According to DFT (r2SCAN), an O atom (bonded to 2 In and 1 Ga; 3.28 Å from the defect) at an O vacancy (charge +2; the missing O was bonded to 2 In, 1 Ga and 1 Zn; nearest metals In at 2.3 Å, Zn at 2.5 Å, In at 3.0 Å, Ga at 3.3 Å and Ga at 3.4 Å) in InGaZnO4 quenched into the amorphous state at 270 K ps⁻¹ (remark: such values missed their lab check; a learned potential made the glass; includes a lasting rearrangement of the glass) has a nuclear quadrupole coupling constant C_Q of ¹⁷O of 5.71 MHz and a quadrupolar asymmetry parameter ηQ of 0.13.
At the LAK on r2SCAN geometries level, an In atom (bonded to 6 O; 2.50 Å from the defect) at an O vacancy holding two H (charge +2; as one H on metal and a hydroxyl; the missing O was bonded to 4 In; nearest metals In at 2.1 Å, In at 2.2 Å, In at 2.3 Å, In at 2.3 Å and In at 3.4 Å) in In-Ga-Zn oxide (amorphous, 10:1:1 metal atomic ratio) (remark: such values missed their lab check, which had only other elements; a learned potential made the glass) shows a C_Q (e²qQ/h) of ¹¹⁵In of -216 MHz.
According to PBE0-D3(BJ)//ωB97X-D3(BJ), gaseous GaCl(NEtMe) (name: chloro(ethylmethylamido)gallium) (remark: not checked against measurements; the ion is at best metastable) has an adiabatic ionization energy of 6.93 eV.
At the optB88-vdW//rev-vdW-DF2 level, the Ir adatom on O-precovered Ir(111) (7.8 O/nm²) (1.03 nm² surface supercell) (remark: the same calculation in rev-vdW-DF2 missed its lab check on clean surfaces) shows a formation energy relative to the Ir bulk phase of 1.12 eV and a shift in adsorption energy vs. the clean surface (positive if weaker) of -0.61 eV.
At the PBE0-D3(BJ) level, the gas-phase reaction SiHCl3 + NH3 → SiCl3(NH2) + H2 shows an absolute wavenumber of the transition state's imaginary normal mode of 1476 cm-1, a N-H distance of the breaking bond at the TS of 1.281 Å, a Si-H distance of the breaking bond at the TS of 1.746 Å, a R(H-H) at the transition state, bond formation of 1.060 Å and a TS Si-N bond distance (bond being made) of 1.835 Å.
According to r2SCAN+rVV10, an isolated Ru adatom on Ru(0001) carrying one C atom per four surface atoms (remark: this method missed its lab check on metal adatoms; the adatom is metastable, as it's lower once it enters or rearranges the surface; the added element's arrangement is assumed) has an energy change on adsorbing an isolated atom on the surface (negative if bound) of -5.599 eV.
At the ωB97X-D3(BJ) level, gaseous Zn(OH)(dmap)⁻ (doublet, anion of: (1-dimethylamino-2-propoxo)(hydroxo)zinc) (remark: the ion is at best metastable) shows a min. Zn-O distance (centre to ligand) of 1.938 Å, a max. central atom-ligand distance d(Zn-O) of 1.962 Å, an internuclear separation R(Zn–N) of 2.329 Å, a smallest angle between Zn–N and Zn–O bonds at the same Zn atom of 80 deg, a largest N–Zn–O bond angle of 92 deg and an angle O-Zn-O of 117 deg.
According to r2SCAN+rVV10, the reaction OH* + MeSH → SMe* + H2O (MeSH = methanethiol) on amorphous HfO2 with 6.7 OH/nm² (1.19 nm² surface unit cell) (remark: an unconfirmed saddle; one patch of a glass that a learned potential made; the saddle may be that of another motion) has a H–O separation at the saddle point for the bond that forms of 1.10 Å, a Hf–S separation at the saddle point for the bond that forms of 2.72 Å, a dTS(S–H) of the bond cleaved in the reaction of 1.81 Å and a minimum possible magnitude of the transition state's imaginary frequency of 73 cm-1.
At the RPBE//rev-vdW-DF2 level, the reaction Ni(dmap)2* + H* → Ni(dmap)* + Hdmap* on Ni/Si-terminated NiSi(111) (Hdmap: 1-dimethylamino-2-propanol, dmap: 1-dimethylamino-2-propoxide) (remark: the saddle is only one stage's, and another may be higher; DFT didn't follow the whole path) shows an energy barrier measured from the isolated adsorbed reactants of 1.01 eV.
At the LAK level, γ-TiAl [P4/mmm] (cell and coordinates from the r²SCAN meta-GGA) shows an average Fermi velocity of 4.80 ×10⁵ m/s.
At the optB88-vdW//rev-vdW-DF2 level, Mo(HF)NF2* → MoNF2* + HF* on the Mo/N-terminated β-Mo2N(001) surface (remark: this method puts whole depositions too far uphill) shows an energy of reaction with all species adsorbed separately of 0.13 eV.
According to LC-ωPBE-D3(BJ)/SMD//B3LYP-D4, Si-N bond breaking by F⁻(aq) in SiCN modeled as a Si(CH3)(NH2)2-NHSiH3 cluster (plus 3 explicit H2O, etchant conc. 1 M, proceeding associatively) (remark: this method missed its lab check; the change with temperature is unreliable; ωB97M-V's Si-N barriers are far below those from measured etch rates) has a log10 of the Eyring rate constant per bond (s⁻¹) at 80 °C and 1 M etchant of -3.0.